DFT results

* Nb (Fddd), under biaxial strain of +0.75% in the (010) plane: EAM (force field) min. optical phonon freq. at Γ (imag. as negative) 106.5 1/cm
* Y6Zn3AlGa2 (Immm): r2SCAN+D3(BJ)-ATM cell volume per atom 22.5 Å3/atom
* intermetallic TaNb2Mo5 (I4/mmm): r2SCAN+SOC E_form -0.13 eV/atom
* intermetallic ZnZrRuRh (F-43m): PBEsol E_form -0.52 eV/atom
* Cu2ZnSiSe2Te2 (Fmm2): HSE06 theoretical energy band gap 1.02 eV
* BaMgSe2 (R3m): PET-MAD-S 1.6 (machine-learned potential) cell volume per atom 27.5 Å3/atom
* MgSn2Zn2O5 (magnesium tin zinc oxide) (R3m): PBEsol E_form -1.43 eV/atom
* Ba2CuNiGe6 (barium copper nickel germanide) (Amm2): PBEsol compression modulus 75 GPa
* Sn2PtS4Se2 (P3m1): r2SCAN+D3(BJ) lattice parameter along the a axis 3.675 angstrom, lattice parameter c 17.32 angstrom, mass density 5.888 g/cm^3, avg. NN distance rNN 2.544 angstrom
* MgHe2TiF6 (Fm-3m): HLE16 theoretical Eg (direct) 4.284 eV
* ZrSn3Te8 (R-3m): rVV10 average DOS within approximately ±0.4 eV of the Fermi level 0.707 states/eV per atom, C11 48.63 GPa, C12 29.09 GPa, C13 25.59 GPa, C33 50.26 GPa, C44 -0.66 GPa
* intermetallic WMn2Pt (P4/mmm): PBEsol net magnetization 0.45 μB/atom